DFT results

## α-quartz SiO2(0001) with 9.7 geminal silanols per nm², band of the Si-O stretch of OH bonded to Si (mixed with the motion of the slab's own bonds; the higher in wavenumber of 2 such; one mode per cell) at the reacting site after the step O-H* + SiMe3(NMe2) → O-SiMe3* + HNMe2, 1.4 nm² cell
r2SCAN+rVV10 results
remark: the product may have lower forms
avg. bond length (stretching bonds): 1.602 Å
axial component of the bond's Cartesian interatomic force constant: 30.1 eV/Å²
share of the assigned vibration in the band: 77 %